Simulation summary

Within DFT-r2SCAN, SnGe5 (Cm) (at 1.5 GPa) is found to have a V/N of 24.2 Å3/atom.
Within HSE06+D3(BJ), Ta3SBr7 (Cm) (uniaxial strain ε = +3% along [010]) is found to have an absorption edge at α = 10 μm⁻¹ of 1.743 eV, a 589 nm reflectivity of 14.55 %, a real refractive index (589 nm) of 2.216, an imaginary refractive index (589 nm) of 0.175, a real refractive index (193 nm) of 2.402 and an imaginary refractive index (193 nm) of 0.862.
Within DFT (LDA), Fe2Rh3Pt2Ni (Pmm2) (on the lattice of Fe2Co3Pt2Ni) is found to have a net magnetic moment μ of 0.88 μB per atom.
CrPt3As2 (Ibam) was studied in DFT-PBEsol (remark: not the ground state), where its V/N equals 15.5 Å3/atom.
Al4BP5 (I-4m2) (in the unit cell of Ga4BP5) was studied in MACE-MPA-0 (machine-learned potential), where its elastic stiffness constant C44 equals 60.13 GPa, its Hill-averaged Poisson ratio equals 0.309, its polycrystalline longitudinal sound velocity equals 8.058 km/s, its S-wave velocity of the polycrystalline material equals 4.238 km/s and its Debye temperature from elastic constants equals 530.5 K.
Within TASK, H4GeNCl3 (R3) is found to have a computed lowest direct bandgap of 3.274 eV.
Within DFT-r2SCAN, Co8Ag (I4/mmm) is found to have an electronic DOS in a window of about ±0.2 eV centered on the Fermi energy of 0.656 states/eV per atom, a spin polarization near the Fermi level of -61.55 % and a largest on-site spin moment of 1.854 μB.
ilmenite nickel(II) titanate (uniaxial strain ε = -2% along [0001]) was studied in DFT-PBEsol, where its largest on-site spin moment equals 1.481 μB, its energy difference ΔE with respect to the unstrained lattice equals 2.646 meV/atom and its uniaxial stress σ (positive in tension) equals -4.106 GPa. As measured, unstrained NiTiO3 (ilmenite, R-3) has an ordered moment of 2.25 μB (for Ni).
NaSrHgBi (F-43m) (-4.5% biaxial strain in the (001) plane) was studied in GLLB-SC, where its computed bandgap equals 0.77 eV.
LiBiSi2O6 (R3) was studied in SOGGA, where its V/N equals 9.1 Å3/atom.
Within DFT (LDA), LaNi5 (lanthanum pentanickel) (P6/mmm) (in the unit cell of PuNi5) is found to have a computed bandgap of 0.00 eV. When unstrained LaNi5 (Haucke compound, P6/mmm) is measured, the band gap is 0 eV (a metal, no gap).
TiCo3 (R-3m) (in the unit cell of WCo3) was studied in DFT-r2SCAN (remark: doubtful), where its electronic DOS in a window of about ±0.4 eV centered on the Fermi energy equals 0.876 states/eV per atom, its spin polarization near the Fermi level equals -75.48 % and its largest on-site spin moment equals 1.398 μB.
Within DFT-r2SCAN, Ag5Au2SnSb (Imm2) (remark: doubtful: it relaxed to a cell whose proportions differ from the given one's by over 8%) is found to have an electronic DOS in a window of about ±0.2 eV centered on the Fermi energy of 0.332 states/eV per atom.
Y3CoAl3Si2 (P-62m) was studied in N12, where its electronic DOS in a window of about ±0.2 eV centered on the Fermi energy equals 0.284 states/eV per atom.
In2AlAs3 (Cmcm) (in the unit cell of In2AlSb3) was studied in DFT (LDA), where its electronic DOS in a window of about ±0.4 eV centered on the Fermi energy equals 0.534 states/eV per atom.
C6H15N3O7 (P21) was studied in rVV10, where its lowest Γ-point phonon frequency excluding acoustic modes (imaginary reported as negative) equals 45.55 cm-1.
Within r2SCAN+D3(BJ), C8H8BrNO2 (P21) (at 2 GPa) is found to have a longest N–neighbour distance in the first coordination sphere of 1.012 Å and a relative volume change of -10.80 %.
NaIn4I5 (R-3m) was studied in PBEsol0, where its computed lowest direct bandgap equals 2.311 eV, its shear modulus (VRH average) equals 6.78 GPa, its Hill Young's modulus EH equals 17.97 GPa, its elastic stiffness constant C11 equals 25.10 GPa, its elastic stiffness constant C12 equals 10.18 GPa and its elastic stiffness constant C13 equals 15.44 GPa.
Sn2As2Se5 (P-3m1) (P-3m1-ordered, unlike-pair fraction 14%) was studied in rev-vdW-DF2, where its E_f equals -0.24 eV/atom.
Cs2Rb2KCuAs2 (R-3m) was studied in DFT-HSE06, where its E_f equals -0.34 eV/atom.
Li14Mn2O9 (P-3) (under biaxial strain of +3% in the (0001) plane) was studied in SCAN+rVV10, where its largest on-site spin moment equals 4.307 μB.
Within MS1, YbOCl (R-3m) is found to have an electron effective mass of 1.27 m_e.
Within DFT-r2SCAN, Mn3FeCo2Ni6 (Pmm2) (under biaxial strain of +1% in the (001) plane) (remark: doubtful: it relaxed to a cell whose proportions differ from the given one's by over 8%) is found to have a net magnetic moment μ of 1.82 μB per atom.
Within PBEsol+SOC, FeNi7B4 (Cmm2) is found to have a net magnetic moment μ of 0.17 μB per atom.
Within DFT-PBEsol, Hf5Mn4Cu (P4/mmm) (-2.4% uniaxial strain along [110]) is found to have an a of 3.113 Å, a length of lattice vector c of 15.90 Å, a mass per unit volume of 12.68 g cm⁻³, an average nearest-neighbour interatomic distance of 2.661 Å, a minimum first-shell coordination distance d_min of Mn of 2.622 Å and a longest Mn–neighbour distance in the first coordination sphere of 2.750 Å.
Within DFT-r2SCAN, LiNbO3-type zinc metagermanate (at 3 GPa) is found to have a V/N of 9.4 Å3/atom.
Within MACE-MPA-0 (machine-learned potential), Ni4BSi (P4/mmm) is found to have a compression modulus of 169 GPa.
Within optPBE-vdW, CdHg4STe4 (Imm2) is found to have a V/N of 35.1 Å3/atom.
Within PET-OMat-S (machine-learned potential), Sc2Mg3Ge (Pm) is found to have an E_f of -0.17 eV/atom.
HfZr3P4 (P-3m1) was studied in PET-OMat-S (machine-learned potential), where its V/N equals 18.5 Å3/atom.
Within DFT-r2SCAN, HfZrIr6B (F-43m) (under biaxial strain of +3% in the (001) plane) is found to have a V/N of 15.1 Å3/atom.
Within DFT-HSE06, GeTa4C4Sn (I-4) is found to have a computed bandgap of 0.00 eV.